First-principles data

Cs2CdHgCl6 (space group Fm-3m) | PW91 (remark: doubtful: it includes the strain energy of another functional's geometry) | ΔH_mix relative to CsCdCl3 (Pm-3m) and CsHgCl3 (Pm-3m): 4.195 meV atom⁻¹